First-principles data

PtZn₃ (No. 59), Pd on the Pt site (Pd_Pt), 1-in-8 replacement / N12 / DOS within ~0.4 eV of EF: 0.276 states/eV per atom
Pa3As4 (I-43d), Si substituting for As, 1 in 16 / DFT (PBEsol) / DOS within ~0.4 eV of EF: 1.569 states/eV per atom
HfZrNb2Sn2 (I4mm), Al substituting for Sn (next to 4 Hf, 4 Nb and 1 Zr), 1 in 10 / HISS / DOS within ~0.4 eV of EF: 0.434 states/eV per atom
Sc2SeS (P63/mmc), Cl substituting for Se, 1 in 8 / HSE03 / DOS within ~0.4 eV of EF: 0.357 states/eV per atom
TiPt₄S₃Se₇ (No. 8), Sb on the Se site (Sb_Se) (site 5 of 7), dopant: Sb, 14.3% / rev-vdW-DF2 / DOS within ~0.4 eV of EF: 0.251 states/eV per atom
Ba2MgPd4Sb3 (P-4m2), neutral Sb-on-Pd antisite (site 1 of 3), 40-atom cell / DFT (PBEsol) / DOS within ~0.4 eV of EF: 0.431 states/eV per atom
ordered PdSe₁.₅S₀.₅ (No. 164) / rVV10 / DOS within ~0.4 eV of EF: 0.419 states/eV per atom / energy of mixing ΔE_mix (reference states: PdSe₂ and PdS₂, both in space group P-3m1): 1.917 meV per atom
L1₂-ordered Pt₃Ag, Si on the Ag site (Si_Ag), 1-in-8 replacement / AM05 / DOS within ~0.4 eV of EF: 0.874 states/eV per atom
Ti₅B₆ (No. 65), Nb on the Ti site (Nb_Ti) (site 3 of 3), 1-in-20 replacement / HISS (remark: doubtful: the average over energy may be far from the value at the Fermi level itself, and can even change the other way) / DOS within ~0.4 eV of EF: 0.274 states/eV per atom
Ni2Zr2Ge3 (P21/m), Au substituting for Ni, 1 in 8 / TM / DOS within ~0.4 eV of EF: 0.481 states/eV per atom
SnSTe (No. 109), neutral antisite Te on the Sn sublattice (Te_Sn), 24-atom simulation cell / DFT (r2SCAN) / DOS within ~0.4 eV of EF: 0.262 states/eV per atom
indium nitride (InN) (No. 139), biaxially strained by -2.4% in the (001) plane / DFT-LDA (remark: doubtful: the average over energy may be far from the value at the Fermi level itself, and can even change the other way) / DOS within ~0.4 eV of EF: 0.092 states/eV per atom
ScCoFeGe₂ (No. 119), Zn on the Fe site (Zn_Fe), 1-in-5 replacement / BEEF-vdW / DOS within ~0.4 eV of EF: 0.750 states/eV per atom
In₄GeS₃ (No. 59) / hybrid DFT (HSE06) / DOS within ~0.4 eV of EF: 0.204 states/eV per atom
Pd2CuIn (P3m1) / hybrid DFT (HSE06) / DOS within ~0.4 eV of EF: 0.343 states/eV per atom
MgMoFe₄ (No. 216) / r2SCAN+rVV10 (remark: doubtful) / DOS within ~0.4 eV of EF: 0.651 states/eV per atom / spin polarization near EF: 21.22 % / largest single-site spin moment (m_max): 2.491 μ_B
PtPd4Cu3 (Pmma), neutral Pd-on-Pt antisite, 32-atom cell / DFT (PBEsol) / DOS within ~0.4 eV of EF: 0.948 states/eV per atom
Fr₂CrSe₂ (No. 72) / DFT (PBEsol) / DOS within ~0.4 eV of EF: 0.481 states/eV per atom / spin polarization near EF: 99.73 % / largest single-site spin moment (m_max): 3.458 μ_B
Y₃GeTe₂ (No. 71) / DFT (PBEsol) / DOS within ~0.4 eV of EF: 0.327 states/eV per atom
RuPt₂NiAl₄ (No. 139) / DFT (r2SCAN) / DOS within ~0.4 eV of EF: 0.317 states/eV per atom
Pt₂AgSe₄ (No. 141) / GFN1-xTB (tight binding) / DOS within ~0.4 eV of EF: 0.491 states/eV per atom
Hf₂MnIr (No. 225), Co on the Ir site (Co_Ir), 1-in-8 replacement / DFT (PBEsol) / DOS within ~0.4 eV of EF: 0.402 states/eV per atom / spin polarization near EF: 6.69 % / total magnetic moment per cell: 0.487 μ_B / largest single-site spin moment (m_max): 0.482 μ_B
Pt7Cu5 (P4mm), Ni substituting for Pt (site 4 of 7), 7.14% Ni / DFT (PBEsol) / DOS within ~0.4 eV of EF: 1.033 states/eV per atom / spin polarization near EF: -6.83 % / total magnetic moment per cell: 1.617 μ_B / largest single-site spin moment (m_max): 0.627 μ_B
Ti7WCu8 (Amm2) / DFT-LDA / DOS within ~0.4 eV of EF: 0.660 states/eV per atom